Task: estimate the HSE06 result for the (V_O–C_O) defect complex in m-zirconia (charge -1, spin 1/2, on the O site with 4 Zr at a mean 2.21 Å and the O site with 3 Zr at a mean 2.09 Å, about C1 symmetry, nucleus: Zr with 6 O at 2.04 to 2.28 Å, with the most spin) (remark: not checked against measurements).
Answer: ⁹¹Zr nuclear quadrupole coupling constant (NQCC) -49.9 MHz and asymmetry parameter η 0.69